Computed values

[rev-vdW-DF2] (101)-oriented alpha-cristobalite SiO2 with 4.9 Q3 Si-OH surface sites per nm², band of the O-H stretch of weakly hydrogen-bonded OH bonded to Si (the 2nd highest in wavenumber of 3 such; one mode per cell) at the reacting site after the step Zr-O-H* + HfCl4 → Zr-O-HfCl3* + HCl (earlier: ZrCl4 binds at O-H and loses Cl as HCl, then H2O replaces the grafted group's Cl with OH, releasing HCl (three times)), supercell cross-section 1.6 nm² (remark: not checked against measurements; the product may have lower forms): infrared intensity (per cell, field normal to the surface) = 180 km/mol